Q: What does r²SCAN+rVV10 give for wurtzite-type GaN with indium substituted on 8.33% of the cation sites (fully relaxed, one Ga$_{44}$In$_{4}$N$_{48}$ SQS, lowest unconstrained polarization switching pathway found for 48 f.u.) (remark: not checked against measurements)?
A: The switching barrier E$_{b}$ is 119.3 meV per formula unit.

Q: What does PBEsol give for polar orthorhombic (Pca21) HfO2 with Ba on 3.12% of the cation sites and compensating vacancies on 1.56% of the O sites ((001) film at -2% biaxial strain, one quasi-random Hf31BaO63 cell, lowest unconstrained path found for polarization reversal in 32 formula units) (remark: not checked against measurements; the path passes a structure below both polar states)?
A: The switching barrier E$_{b}$ is 29.2 meV per formula unit.

Q: What does HSE06 on r²SCAN+rVV10 geometries give for Y–Sc co-doped polar o-phase Hf$_{0.5}$Zr$_{0.5}$O$_{2}$ (Pca2_1) with Y on 3.12% and Sc on 3.12% of cation sites, compensated by vacancies on 1.56% of O sites (stress-free boundary conditions, one quasirandom Hf$_{15}$Zr$_{15}$YScO$_{63}$ simulation cell, whole-cell polarization switching that swaps polar and spacer layers) (remark: not checked against measurements; the band's highest image may be no saddle; may be too low, as this method's own top may lie elsewhere; another path to the same state is lower)?
A: The switching barrier E$_{b}$ is 43.2 meV per formula unit.

Q: What does HSE06 on r²SCAN+rVV10 geometries give for polar orthorhombic (Pca21) Hf0.5Zr0.5O2 with Ge on 6.25% of the cation sites ((001) film at -2% biaxial strain, one quasi-random Hf15Zr15Ge2O64 cell, lowest unconstrained path found for polarization reversal in 32 formula units) (remark: not checked against measurements)?
A: The switching barrier E$_{b}$ is 15.4 meV per formula unit.

Q: What does r2SCAN give for wurtzite-type AlN with boron substituted on 8.33% of the cation sites (biaxially strained (-3%) (0001) film, single Al$_{44}$B$_{4}$N$_{48}$ SQS, coherent polarization reversal through the layered hexagonal phase) (remark: not checked against measurements)?
A: The switching barrier E$_{b}$ is 579.4 meV per formula unit and the energy of the switched state referenced to the as-built state, dopants staying on the same sites is 0.0 meV per formula unit.

Q: What does LDA give for wurtzite GaN with Sr on 8.33% of the cation sites and Ti on 8.33% of the cation sites (stress-free, one quasi-random Ga40Sr4Ti4N48 cell, lowest unconstrained path found for polarization reversal in 48 formula units) (remark: not checked against measurements; may be too low)?
A: The switching barrier E$_{b}$ is 86.9 meV per formula unit.

Task: estimate the HSE06 on r²SCAN+rVV10 geometries result for HfO$_{2}$ (Pca2₁) ((111) film under -2% biaxial strain, lowest of the unconstrained polarization-reversal paths found, 32 f.u. reversed) (remark: not checked against measurements).
Answer: switching barrier E$_{b}$ 28.5 meV per formula unit

Task: estimate the HSE06 on r²SCAN+rVV10 geometries result for wurtzite-type Al$_{0.83}$Sc$_{0.17}$N with yttrium substituted on 4.17% of the cation sites (fully relaxed, one Al$_{38}$Sc$_{8}$Y$_{2}$N$_{48}$ SQS, lowest unconstrained polarization switching pathway found for 48 f.u.) (remark: not checked against measurements).
Answer: switching barrier E$_{b}$ 69.9 meV per formula unit

Task: estimate the PBEsol result for wurtzite-type GaN with ytterbium substituted on 33.3% of the cation sites (stress-free, single Ga$_{32}$Yb$_{16}$N$_{48}$ special quasirandom structure, collective polarization reversal through the hexagonal-BN-like intermediate) (remark: not checked against measurements).
Answer: switching barrier E$_{b}$ 218.8 meV per formula unit, energy of the switched state referenced to the as-built state, dopants staying on the same sites 1.3 meV per formula unit and P$_{s}$ = ΔP/2 along the c axis 109.7 μC/cm2

Q: What does HSE06 on r²SCAN+rVV10 geometries give for wurtzite GaN doped with 41.7% Sc on the cation sites, with the dopants aligned in continuous columns along the c axis (unstressed, Ga$_{28}$Sc$_{20}$N$_{48}$ simulation cell, collective (uniform) polarization switching through a layered hexagonal intermediate structure) (remark: not checked against measurements)?
A: The switching barrier E$_{b}$ is 155.6 meV per formula unit.

Q: What does r²SCAN+rVV10 give for Y–Sc co-doped polar o-phase HfO$_{2}$ (Pca2_1) with Y on 3.12% and Sc on 3.12% of cation sites, compensated by vacancies on 1.56% of O sites (zero stress, one Hf$_{30}$YScO$_{63}$ SQS supercell, coherent switching path through the t-phase) (remark: not checked against measurements)?
A: The switching barrier E$_{b}$ is 66.3 meV per formula unit, the energy of the switched state referenced to the as-built state, dopants staying on the same sites is 10.0 meV per formula unit and the P$_{s}$ = ΔP/2 along the c axis is 49.8 μC/cm2.

Task: estimate the r²SCAN+rVV10 result for La–Al co-doped polar o-phase ZrO$_{2}$ (Pca2_1) with La on 3.12% and Al on 3.12% of cation sites, compensated by vacancies on 1.56% of O sites (zero pressure, single Zr$_{30}$LaAlO$_{63}$ SQS realization, uniform (no nucleation or domain walls) switching via Pbcm with through-plane O displacement past the cations) (remark: not checked against measurements).
Answer: switching barrier E$_{b}$ 121.7 meV per formula unit, energy of the switched state referenced to the as-built state, dopants staying on the same sites 0.9 meV per formula unit and P$_{s}$ = ΔP/2 along the c axis 66.6 μC/cm2

Task: estimate the PBEsol result for wurtzite-type AlN with neodymium substituted on 25% of the cation sites (stress-free, single Al$_{36}$Nd$_{12}$N$_{48}$ special quasirandom structure, collective polarization reversal through the hexagonal-BN-like intermediate) (remark: not checked against measurements).
Answer: switching barrier E$_{b}$ 261.5 meV per formula unit, energy of the switched state referenced to the as-built state, dopants staying on the same sites 14.6 meV per formula unit and P$_{s}$ = ΔP/2 along the c axis 113.7 μC/cm2

Q: What does LDA give for polar orthorhombic ZrO$_{2}$ with Ti substituting for 6.25% of the cations ((001)-oriented film at -1% epitaxial strain, biaxial, one Zr$_{30}$Ti$_{2}$O$_{64}$ special quasirandom structure, uniform switching in which polar layers become spacers and vice versa) (remark: not checked against measurements)?
A: The switching barrier E$_{b}$ is 39.7 meV per formula unit, the energy of the switched state referenced to the as-built state, dopants staying on the same sites is 0.0 meV per formula unit and the P$_{s}$ = ΔP/2 along the c axis is 60.0 μC/cm2.

Task: estimate the PBEsol result for wurtzite-type Al$_{0.67}$Sc$_{0.33}$N with boron substituted on 8.33% of the cation sites (biaxially strained (0%) (0001) film, single Al$_{28}$Sc$_{16}$B$_{4}$N$_{48}$ SQS, coherent polarization reversal through the layered hexagonal phase) (remark: not checked against measurements).
Answer: switching barrier E$_{b}$ 162.5 meV per formula unit and energy of the switched state referenced to the as-built state, dopants staying on the same sites 19.7 meV per formula unit

Task: estimate the r²SCAN+rVV10 result for polar orthorhombic (Pca2_1) Hf$_{0.5}$Zr$_{0.5}$O$_{2}$, Al on 6.25% of cation sites, compensating O vacancies on 1.56% of O sites, uncompensated O vacancies on 1.56% of O sites (zero pressure, single Hf$_{15}$Zr$_{15}$Al$_{2}$O$_{62}$ SQS realization, uniform (no nucleation or domain walls) switching via Pbcm with through-plane O displacement past the cations) (remark: not checked against measurements).
Answer: switching barrier E$_{b}$ 143.9 meV per formula unit, energy of the switched state referenced to the as-built state, dopants staying on the same sites 33.0 meV per formula unit and P$_{s}$ = ΔP/2 along the c axis 71.5 μC/cm2

Q: What does PBEsol give for polar orthorhombic (Pca21) HfO2 with Gd on 6.25% of the cation sites, Ce on 3.12% of the cation sites and compensating vacancies on 1.56% of the O sites (stress-free, one quasi-random Hf29Gd2CeO63 cell, uniform polarization reversal through the tetragonal structure) (remark: not checked against measurements)?
A: The switching barrier E$_{b}$ is 59.8 meV per formula unit, the energy of the switched state referenced to the as-built state, dopants staying on the same sites is 28.8 meV per formula unit and the P$_{s}$ = ΔP/2 along the c axis is 47.3 μC/cm2.

Q: What does PBEsol give for wurtzite-type GaN with scandium substituted on 16.7% of the cation sites ((0001) film, in-plane biaxial strain +3%, a single quasi-random Ga$_{40}$Sc$_{8}$N$_{48}$ configuration, best (lowest) unconstrained path found for reversing P in 48 f.u.) (remark: not checked against measurements)?
A: The switching barrier E$_{b}$ is 80.2 meV per formula unit.

Task: estimate the LDA result for wurtzite-type AlN with scandium substituted on 8.33% of the cation sites (fully relaxed, one Al$_{44}$Sc$_{4}$N$_{48}$ SQS, lowest unconstrained polarization switching pathway found for 48 f.u.) (remark: not checked against measurements).
Answer: switching barrier E$_{b}$ 84.2 meV per formula unit

Task: estimate the HSE06 on r²SCAN+rVV10 geometries result for wurtzite-type AlN with scandium substituted on 41.7% of the cation sites ((0001) film, in-plane biaxial strain -2%, a single quasi-random Al$_{28}$Sc$_{20}$N$_{48}$ configuration, best (lowest) unconstrained path found for reversing P in 48 f.u.) (remark: not checked against measurements).
Answer: switching barrier E$_{b}$ 64.5 meV per formula unit

Q: What does HSE06 on r²SCAN+rVV10 geometries give for wurtzite-structure GaN containing 25 at.% calcium and 12.5 at.% tantalum relative to total cations (fully relaxed, one Ga$_{30}$Ca$_{12}$Ta$_{6}$N$_{48}$ SQS, lowest unconstrained polarization switching pathway found for 48 f.u.) (remark: not checked against measurements)?
A: The switching barrier E$_{b}$ is 50.9 meV per formula unit.

Task: estimate the r2SCAN result for wurtzite Al0.75Sc0.25N with Hf on 12.5% of the cation sites and compensating vacancies on 4.17% of the cation sites (stress-free, one quasi-random Al28Sc12Hf6N48 cell, lowest unconstrained path found for polarization reversal in 48 formula units) (remark: not checked against measurements).
Answer: switching barrier E$_{b}$ 39.0 meV per formula unit

Q: What does PBEsol give for wurtzite GaN with Zr on 6.25% of the cation sites and compensating vacancies on 2.08% of the cation sites (stress-free, one quasi-random Ga44Zr3N48 cell, lowest unconstrained path found for polarization reversal in 48 formula units) (remark: not checked against measurements)?
A: The switching barrier E$_{b}$ is 96.5 meV per formula unit.

Task: estimate the LDA result for polar orthorhombic (Pca2_1) HfO$_{2}$, Ca on 3.12% of cation sites, compensating O vacancies on 1.56% of O sites, uncompensated O vacancies on 1.56% of O sites (fully relaxed, one Hf$_{31}$CaO$_{62}$ SQS, lowest unconstrained polarization switching pathway found for 32 f.u.) (remark: not checked against measurements; a path that begins at a vacancy wasn't tried).
Answer: switching barrier E$_{b}$ 53.9 meV per formula unit

Q: What does LDA give for Hf$_{0.5}$Zr$_{0.5}$O$_{2}$ (Pca2₁) ((001)-oriented film at +2% epitaxial strain, biaxial, one Hf$_{16}$Zr$_{16}$O$_{64}$ special quasirandom structure, uniform switching in which polar layers become spacers and vice versa) (remark: not checked against measurements)?
A: The switching barrier E$_{b}$ is 27.5 meV per formula unit and the P$_{s}$ = ΔP/2 along the c axis is 50.5 μC/cm2.

Q: What does HSE06 on r²SCAN+rVV10 geometries give for polar orthorhombic (Pca21) ZrO$_{2}$ with Sc on 6.25% of the cation sites and F on 3.12% of the anion sites (fully relaxed, one Zr$_{30}$Sc$_{2}$O$_{62}$F$_{2}$ SQS, lowest unconstrained polarization switching pathway found for 32 f.u.) (remark: not checked against measurements)?
A: The switching barrier E$_{b}$ is 56.6 meV per formula unit.

Q: What does HSE06 on r²SCAN+rVV10 geometries give for polar orthorhombic (Pca21) ZrO2 with Sc on 18.8% of the cation sites and compensating vacancies on 4.69% of the O sites (stress-free, one quasi-random Zr26Sc6O61 cell, lowest unconstrained path found for polarization reversal in 32 formula units) (remark: not checked against measurements; a more distorted form of the stress-free polar phase is lower)?
A: The switching barrier E$_{b}$ is 13.9 meV per formula unit.

Task: estimate the PBEsol result for cation-codoped polar orthorhombic Hf$_{0.5}$Zr$_{0.5}$O$_{2}$ containing Al (3.12% of cation sites) and Ta (3.12% of cation sites) (stress-free boundary conditions, one quasirandom Hf$_{15}$Zr$_{15}$AlTaO$_{64}$ simulation cell, whole-cell polarization switching that swaps polar and spacer layers) (remark: not checked against measurements; another path to the same state is lower).
Answer: switching barrier E$_{b}$ 72.4 meV per formula unit

Task: estimate the PBEsol result for wurtzite Al$_{0.75}$Sc$_{0.25}$N with Zn on 2.08% of the cation sites and O on 2.08% of the anion sites (stress-free, single Al$_{35}$Sc$_{12}$ZnN$_{47}$O special quasirandom structure, collective polarization reversal through the hexagonal-BN-like intermediate) (remark: not checked against measurements).
Answer: switching barrier E$_{b}$ 95.8 meV per formula unit and energy of the switched state referenced to the as-built state, dopants staying on the same sites 9.7 meV per formula unit

Task: estimate the LDA result for scandium-doped Hf$_{0.5}$Zr$_{0.5}$O$_{2}$ in the polar Pca2_1 phase, Sc on 6.25% of cation sites with compensating V_O on 1.56% of O sites (zero stress, one Hf$_{15}$Zr$_{15}$Sc$_{2}$O$_{63}$ SQS supercell, coherent switching path through the t-phase) (remark: not checked against measurements).
Answer: switching barrier E$_{b}$ 41.1 meV per formula unit, energy of the switched state referenced to the as-built state, dopants staying on the same sites 5.6 meV per formula unit and P$_{s}$ = ΔP/2 along the c axis 52.6 μC/cm2

Q: What does LDA give for ytterbium-doped ZrO$_{2}$ in the polar Pca2_1 phase, Yb on 6.25% of cation sites with compensating V_O on 1.56% of O sites (fully relaxed, one Zr$_{30}$Yb$_{2}$O$_{63}$ SQS, lowest unconstrained polarization switching pathway found for 32 f.u.) (remark: not checked against measurements)?
A: The switching barrier E$_{b}$ is 21.5 meV per formula unit.

Q: What does PBEsol give for wurtzite-structure ZnO containing 16.7 at.% lithium and 16.7 at.% boron relative to total cations (fully relaxed, one Zn$_{32}$Li$_{8}$B$_{8}$O$_{48}$ SQS, lowest unconstrained polarization switching pathway found for 48 f.u.) (remark: not checked against measurements)?
A: The switching barrier E$_{b}$ is 61.1 meV per formula unit.